DFT results

Task: estimate the r2SCAN result for ordered Mg₀.₇₅Zn₀.₂₅O (space group No. 44) (at 12 GPa).
Answer: calculated lowest direct bandgap 3.701 eV

Q: What does M11 give for ZrSiC₂ (space group No. 186) (biaxially strained by -2.25% in the (0001) plane, cell otherwise fixed)?
A: The calculated lowest direct bandgap is 5.851 eV.

Q: What does HSE06+D3 give for H (hydrogen) (space group No. 139) (at 3 GPa)?
A: The calculated lowest direct bandgap is 10.26 eV.
Measurements on H2 (solid, P63/mmc) at ambient pressure find an optical gap of 11.1 eV (solid hydrogen, absorption edge, approximate).

Task: estimate the LDA result for CdSnZn₂Te₄ (space group No. 82) (+1.5% strain along the [001] axis, no transverse cell relaxation).
Answer: calculated lowest direct bandgap 1.168 eV